PBE gives Ru₃Sb in No. 221 (same cell size and shape as Ni₃Sb) a density of states within about 0.2 eV of the Fermi level of 1.240 states/eV per atom, a shear modulus (Hill average) of 132.1 GPa, a Young's modulus (Hill average) of 361.4 GPa, an elastic constant C11 of 565.8 GPa, an elastic constant C12 of 399.4 GPa and an elastic constant C44 of 180.2 GPa.
LDA gives AlCu in P4/mmm a density of states within about 0.2 eV of the Fermi level of 0.290 states/eV per atom.
PBEsol gives WSb in P-6m2 (at 10 GPa) a density of states within about 0.2 eV of the Fermi level of 0.856 states/eV per atom and a mean Fermi velocity of 5.346 10⁵ m/s.
PBEsol gives Os₂N₃F₃ in No. 5 a density of states within about 0.2 eV of the Fermi level of 0.295 states/eV per atom.